Calculated properties

We ran PET-OMat-S (machine-learned potential) on manganese replacing rhodium in KRhTe2 in R-3m (substituted fraction x = 1/7) and found that its ΔE_sub is 0.59 eV.

When nickel replacing ruthenium (8-fold site) in NbRu2RhAl2 in P4mm (substituted fraction x = 1/8) is calculated with HSE06, the ΔE_sub is 0.61 eV.

When cadmium replacing palladium (site 2 of 3) in Ba2Pd4SbBi3 in C222 (substituted fraction x = 1/12) is calculated with GGA-PBEsol, the ΔE_sub is 0.42 eV.

When Au substituting for Ag (site 2 of 4) in AgVO3 in P1 (1 in 8) is calculated with GAM (remark: doubtful: it includes the strain energy of another functional's geometry), the ΔE_sub is 1.15 eV.

When Nb substituting for Zr in ZrMoAl6 in P4/mmm (1 in 4) is calculated with GGA-PBEsol, the ΔE_sub is 0.20 eV.

We ran r²SCAN on Si substituting for Sn (site 2 of 2) in SnGe5 in P1 (1 in 6) and found that its ΔE_sub is -0.09 eV.

We ran PET-MAD-S 1.6 (machine-learned potential) on lutetium replacing yttrium (next to 4 P) in Y4AsP2 in P2_1/m (substituted fraction x = 1/16) and found that its ΔE_sub is 0.27 eV.

We ran r²SCAN on Ni substituting for Cu in Y2PdCuAl4 in Amm2 (1 in 4) and found that its ΔE_sub is -0.65 eV.

We ran MACE-MPA-0 (machine-learned potential) on Nb substituting for Se in CuSeO4 in C2/c (1 in 6) and found that its ΔE_sub is -5.51 eV.

When arsenic replacing sulfur in MnHgC4N4S4 in I-4 (substituted fraction x = 1/8) is calculated with MACE-MPA-0 (machine-learned potential) (remark: doubtful: it relaxed to a cell whose proportions differ from the given one's by over 8%), the ΔE_sub is 1.07 eV.

When aluminum replacing titanium in delta′-Ti2N in I4_1/amd (substituted fraction x = 1/20) is calculated with GGA-PBEsol, the ΔE_sub is 1.62 eV.

We ran r²SCAN on O substituting for N in Sr2RhPtN in P4/mmm (1 in 6) and found that its ΔE_sub is -2.60 eV.

When cadmium replacing aluminum (site 2 of 2) in Ga2Al3P5 in C2 (substituted fraction x = 1/9) is calculated with HSE06 (remark: doubtful: it includes the strain energy of another functional's geometry), the ΔE_sub is 2.60 eV.

We ran r2SCAN+rVV10 on Ir substituting for Rh in ScRhTe in F-43m (1 in 8) and found that its ΔE_sub is 0.58 eV.

We ran GGA-PBEsol on indium replacing germanium (site 8 of 11) in Ge11Si5 in Cm (substituted fraction x = 1/33) (remark: doubtful) and found that its ΔE_sub is 0.88 eV.

We ran MACE-MPA-0 (machine-learned potential) on copper replacing cobalt in Ir7Co in Fm-3m (substituted fraction x = 1/4) and found that its ΔE_sub is 0.41 eV.

When Nb substituting for Ta in TaAs in I41md (1 in 18) is calculated with GGA-PBEsol, the ΔE_sub is -0.30 eV.

When thallium replacing gallium in MgIn9Ga2 in P4/mmm (substituted fraction x = 1/4) is calculated with PET-OMAD-S (machine-learned potential), the ΔE_sub is -0.02 eV.

When silicon replacing arsenic in Rb2KAs in P6_3/mmc (substituted fraction x = 1/8) is calculated with GGA-PBEsol, the ΔE_sub is 2.51 eV.

When copper replacing magnesium in Mg3RhPd2Ga3 in P-62m (substituted fraction x = 1/9) is calculated with r²SCAN, the ΔE_sub is 0.93 eV.

When O substituting for C in TiNb4C4 in I4/m (1 in 16) is calculated with r²SCAN, the ΔE_sub is -2.07 eV.

When iron replacing chromium in CrCo2Ga Heusler alloy (substituted fraction x = 1/8) is calculated with PET-OMat-S (machine-learned potential), the ΔE_sub is -0.26 eV.

We ran r²SCAN on silicon replacing carbon in Ti3ZnCN in P-3m1 (substituted fraction x = 1/8) and found that its ΔE_sub is 4.01 eV.

We ran SevenNet-l3i5 (machine-learned potential) on hafnium replacing tin in SnSb2Te4 in R-3m (substituted fraction x = 1/4) (remark: doubtful: it includes the strain energy of another functional's geometry) and found that its ΔE_sub is -0.91 eV.

We ran MACE-MPA-0 (machine-learned potential) on hafnium replacing indium in Mg2CuInSe4 in Cm (substituted fraction x = 1/6) and found that its ΔE_sub is -0.77 eV.

We ran GGA-PBEsol on lead replacing arsenic in Y5As3 in P-31m (substituted fraction x = 1/18) and found that its ΔE_sub is 1.83 eV.

We ran GGA-PBEsol on sulfur replacing chlorine in Sr3SiCl2 in C2/m (substituted fraction x = 1/10) and found that its ΔE_sub is -0.21 eV.

When bismuth replacing polonium in La2PoH4 in R-3m (substituted fraction x = 1/4) is calculated with optB88-vdW (remark: doubtful: it includes the strain energy of another functional's geometry), the ΔE_sub is 1.55 eV.

We ran r²SCAN on lead replacing tin in TlSnGaF6 in P3 (substituted fraction x = 1/6) and found that its ΔE_sub is -0.67 eV.

When magnesium replacing gold in Na3AuO2 in P4_2/mnm (substituted fraction x = 1/8) is calculated with r²SCAN, the ΔE_sub is -0.80 eV.

When lead replacing gallium (site 2 of 2) in gamma-GaSe (substituted fraction x = 1/14) is calculated with PET-OMat-S+D3(BJ) (machine-learned potential), the ΔE_sub is 1.35 eV.

When germanium replacing aluminum in B8 AlP (substituted fraction x = 1/36) is calculated with GGA-PBEsol, the ΔE_sub is 1.13 eV.